Simulation summary

With HISS, we obtain for a (100)-cut slab of AgBS$_{2}$ (thickness: approx. 13 Å, indexing: ordered cell, substitution: Te for outermost S) a computed band gap of 2.0 eV.
With GGA-PBEsol, we obtain for Y4SiPTe2 in P2/m, no. 10 a density of states within about 0.4 eV of the Fermi level of 0.280 states/eV per atom, a shear modulus (Hill average) of 45.84 GPa, a Young's modulus (Hill average) of 113.7 GPa, a highest zone-centre vibration of the computed cell of 313.9 cm⁻¹, a Poisson's ratio (Hill average) of 0.240 and a longitudinal speed of sound in a polycrystal of 4.967 km/s.
Calculations on the $\mathrm{V_{S}}$ (q = 0) defect (6-fold site) in monoclinic K$_{2}$TiS$_{3}$ in C2/c (24 atoms per supercell) with HSE yield a computed widest gap near the Fermi level of 1.933 eV and a computed gap between filled and empty levels of 0.960 eV.
Calculations on the tetragonal AuAl (101) surface in I4/mcm (film thickness 10.5 Å) with HSE yield a density of states within about 0.2 eV of the Fermi level of 0.278 states/eV per atom.
With r²SCAN, we obtain for the $\mathrm{In_{Al}}$ defect in tetragonal manganese aluminum (MnAl) in P4/mmm (1 in every 16 substituted) a density of states within about 0.4 eV of the Fermi level of 0.511 states/eV per atom, a spin polarisation near the Fermi level of -42.55 %, a net spin moment of the cell of 41.38 μB and a largest spin moment on one atom of 2.721 μB.
With HISS, we obtain for FeSc2SiGe in Imm2 (remark: doubtful: it includes the strain energy of another functional's geometry) an energy of mixing from FeSc2Si2 and FeSc2Ge2 in the Immm structure of 162.8 meV/atom.
With GGA-PBEsol, we obtain for neutral vanadium on the Y site in scheelite-type yttrium orthovanadate (24 atoms per supercell) a net spin moment of the cell of 2 μB.
Calculations on the double perovskite Sc$_{2}$MnNiO$_{6}$ (010) surface (film thickness 10.7 Å) with HSE (remark: not the ground state) yield a largest spin moment on one atom of 2.759 μB.
Calculations on the monoclinic Ga$_{2}$AlB$_{2}$P$_{5}$ (010) surface in Cm (film thickness 5.3 Å) with DFT-LDA yield an electron affinity of 5.5 eV.
Calculations on the monoclinic BaPd$_{2}$SnSb (010) surface in P2$_{1}$/m (film thickness 7.0 Å) with HISS (remark: doubtful: it includes the strain energy of another functional's geometry) yield a surface energy of 0.8 J/m².
Calculations on HfRuFeGa in F-43m with PBEsol+DMFT yield a largest lasting moment of a d shell in the paramagnet of 0.823 μB and a largest instantaneous moment of a d shell of 1.866 μB.
With GGA-PBEsol, we obtain for hexagonal HfZrB$_{4}$ in P6/mmm (remark: without LO-TO splitting) a top optical phonon of 810 cm⁻¹.